Computed values

compound & method & remark & result \\
\hline
cubic TiC(100)/orthorhombic BaZnOS(010) & r2SCAN+rVV10 & this method failed a lab check: work of separation & work of separation per unit area 0.520 J/m^2 \\
tetragonal CdSnP$_{2}$(100)/cubic C(100) & r2SCAN+rVV10 & - & shortest film–substrate distance 1.87 Å \\
tetragonal In(101)/hexagonal Hf$_{2}$S(0001), lattice match 4 & r2SCAN+rVV10 & - & work of separation per unit area 2.78 J/m^2; shortest film–substrate distance 3.08 Å; ΔΦ (In relative to Hf$_{2}$S) -0.515 eV \\
cubic Ca(100)/hexagonal BaAgP(10$\bar{1}$0) stack & r2SCAN+rVV10 with HSE06 band edges & this method failed a lab check: a barrier's change between two metals on one substrate & n-type barrier height 0.612 eV; p-type barrier height 0.123 eV \\
tetragonal MnAl(001)/cubic Cu(100) & r2SCAN+rVV10 & - & work of separation per unit area 3.25 J/m^2; shortest film–substrate distance 2.39 Å; ΔΦ (MnAl relative to Cu) -0.195 eV \\
tetragonal TiAl(101)/orthorhombic Hf$_{3}$AlN(001) & r2SCAN+rVV10 & - & work of separation per unit area 3.23 J/m^2; shortest film–substrate distance 2.56 Å; ΔΦ (TiAl relative to Hf$_{3}$AlN) 0.387 eV \\
Au(111) on CaO(110) (rock salt structure) & r2SCAN+rVV10 & - & film–substrate separation 2.49 Å \\
hexagonal Re(0001)/tetragonal CaCrO$_{4}$(100) & r2SCAN+rVV10 & - & shortest film–substrate distance 1.96 Å; interfacial dipole -0.0269 eV \\
amorphous Al0.8Si0.2O1.37N0.15 on GaN & r2SCAN & a learned potential made the glass & mass density of the insulator 2.65 g/cm^3; ε$_{∞}$ of the gate dielectric 2.60 \\
cubic MgPd(110)/cubic Cu(111), lattice match 3 & r2SCAN+rVV10 & - & work of separation per unit area 2.87 J/m^2; shortest film–substrate distance 2.58 Å; ΔΦ (MgPd relative to Cu) -0.737 eV \\
rhombohedral RbSmS$_{2}$(10$\bar{1}$4)/cubic InP(110) & r2SCAN+rVV10 & - & work of separation per unit area 0.616 J/m^2; shortest film–substrate distance 2.64 Å; interfacial dipole -1.35 eV \\
R-3m RbLaS2(10-14) on Fm-3m PbSe(100) & r2SCAN+rVV10 with HSE06 band edges & - & valence-band offset (RbLaS$_{2}$ minus PbSe) -1.85 eV; conduction-band offset (RbLaS$_{2}$ minus PbSe) 1.26 eV \\